Simulation summary

Compound & Space group & Case & Functional & Adsorption energy of NH3 by HSE06 [eV] \\
\hline
LiNiNbO4(110) slab & P4_122, tetragonal & slab: large & the study of adsorption in HSE06 (starting from r2SCAN's structures) & -0.96 \\
ScGaO3(100) slab & C2/m, monoclinic & - & the study of adsorption in HSE06 (starting from r2SCAN's structures) & -0.65 \\